When Ho4Si2As3 [P-3m1] is calculated with r2SCAN, the K_0 is 88 GPa.